{"formula": "LiBaSb", "sg": "P4/nmm", "xc": "r²SCAN", "density [g/cm³]": 4.72, "energy above competing phases [meV/atom]": -62, "cohesive energy [eV/atom]": 3.20}
{"formula": "Ba2LaTaO6", "sg": "C2/m", "xc": "r²SCAN", "density [g/cm³]": 7.08, "energy above competing phases [meV/atom]": -31, "cohesive energy [eV/atom]": 6.68}
{"formula": "CaIn", "sg": "I4/mmm", "xc": "r²SCAN", "density [g/cm³]": 4.55, "energy above competing phases [meV/atom]": -45, "cohesive energy [eV/atom]": 2.83, "states at Fermi level [per eV per atom]": 0.39}
{"formula": "Sc6AsS5", "sg": "C2/m", "xc": "r²SCAN", "density [g/cm³]": 3.85, "energy above competing phases [meV/atom]": 11, "cohesive energy [eV/atom]": 5.50, "states at Fermi level [per eV per atom]": 0.50}
{"formula": "Sc2(CN2)3", "sg": "R-3c", "xc": "r²SCAN", "density [g/cm³]": 2.35, "energy above competing phases [meV/atom]": -66, "cohesive energy [eV/atom]": 6.29}
{"formula": "Bi8CuAl7(BO3)16", "sg": "P1", "xc": "r2SCAN0", "density [g/cm³]": 4.50, "energy above competing phases [meV/atom]": 50}
{"formula": "BaMgSi", "sg": "P4/nmm", "xc": "r²SCAN", "density [g/cm³]": 3.70, "energy above competing phases [meV/atom]": -98, "cohesive energy [eV/atom]": 3.28, "states at Fermi level [per eV per atom]": 0.08, "lab value": "density 3.76 g/cm³ (anti-PbFCl type, from cell volume, X-ray)"}
{"formula": "SrLa23Al72", "sg": "P-6m2", "xc": "r²SCAN", "density [g/cm³]": 4.02, "energy above competing phases [meV/atom]": 4, "cohesive energy [eV/atom]": 4.12, "states at Fermi level [per eV per atom]": 0.34}
{"formula": "Zn2Ge2AsP3", "sg": "C2", "xc": "r²SCAN", "density [g/cm³]": 4.49, "energy above competing phases [meV/atom]": 3, "cohesive energy [eV/atom]": 3.23}
{"formula": "SrSiF6", "sg": "R-3", "xc": "r²SCAN", "density [g/cm³]": 3.48, "energy above competing phases [meV/atom]": 31, "cohesive energy [eV/atom]": 5.25}
{"formula": "YAu4Zn6", "sg": "P-6m2", "xc": "r²SCAN", "density [g/cm³]": 10.93, "energy above competing phases [meV/atom]": 15, "cohesive energy [eV/atom]": 2.79, "states at Fermi level [per eV per atom]": 0.37}
{"formula": "Mg2Cd3In6", "sg": "C2/m", "xc": "MS2", "density [g/cm³]": 6.99, "states at Fermi level [per eV per atom]": 0.41}